DFT results

amorphous InGaZnO$_4$ cooled from the melt at 270 K/ps, In atom (bonded to 5 O; 3.99 Å from the defect) at interstitial H (charge -1; as H on metal; nearest metals Ga at 1.6 Å, Zn at 2.3 Å, Zn at 2.5 Å, In at 3.1 Å and Ga at 3.1 Å) / HSE06 on r2SCAN geometries (remark: such values missed their lab check, which had only other elements; a learned potential made the glass; usually not the lowest form at this charge) / ¹¹⁵In quadrupolar coupling constant C_Q: 330 MHz